Simulation summary

r2SCAN on r2SCAN+rVV10 geometries gives the reaction Al-O + NH3 → Al-NH2 + H-O of one molecule with one Al-O bond in amorphous LaAlO3 (at one 1.78 Å bond picked for a low transition state, with the attacked Al bonded to 4 O, and the leaving O to 2 Al and 2 La at angles of 99°, 109° and 136° to the bond) (remark: barely checked against measurements; a learned potential made the glass; other bonds change too; probably about 0.2 eV too low, to judge by coupled cluster on molecules; the search is unsure in glasses with a metal; includes a lasting rearrangement of the glass) a transition-state energy (relative to the free gas and the empty glass) of 0.77 eV.
r2SCAN+rVV10 gives the reaction Si-C + H2S → Si-SH + H-C of one molecule with one Si-C bond in amorphous SiOC (9 at.% C, no H, modeled as Si$_{42}$C$_{10}$O$_{64}$) (for a single 1.97 Å bond picked because its product lies low, with 3 O and 1 C on the attacked Si and 4 Si on the leaving C, at 100°, 110° and 111° to the bond) (remark: barely checked against measurements; the glass is a bond-switching model; probably about 0.2 eV too low, to judge by coupled cluster on molecules; the highest of 2 saddles) a transition-state energy (relative to the free gas and the empty glass) of 1.81 eV and an activation barrier (from the molecule's lowest state beside the bond) of 2.26 eV.
r2SCAN+rVV10 gives the reaction Si-O + CH3OH → Si-OCH3 + H-O of one molecule with one Si-O bond in Si$_{2}$N$_{2}$O in non-crystalline form (representative scissile bond of 1.64 Å, attacked Si center bearing 1 O and 3 N, departing O 2-fold coordinated by Si with a bond angle of 128°) (remark: barely checked against measurements; a learned potential made the glass; probably about 0.2 eV too low, to judge by coupled cluster on molecules; the attacked bond doesn't fully break) a transition-state energy (relative to the free gas and the empty glass) of 3.33 eV.
rev-vdW-DF2//r2SCAN+rVV10 predicts that the etch step (*Ge)2GeBr2 + Br(g) → (*Ge)GeBr3 + *Ge• (Br• breaking the Ge-Ge back bond; once the site has reacted with 1 Br2) on dimer-reconstructed Ge(100)-(2×1) surface with each dimer atom capped by one Br (1.28 nm^2 surface supercell) (remark: r2SCAN+rVV10 missed its lab check on barriers; includes the strain of a crowded layer; its electronic state is in doubt; one ligand starts as a bridge to another atom; other bonds change too; semilocal DFT tends to lower or remove radicals' barriers; without the halogen atom's spin-orbit coupling) has a transition-state energy (relative to the separated reactants) of -0.36 eV.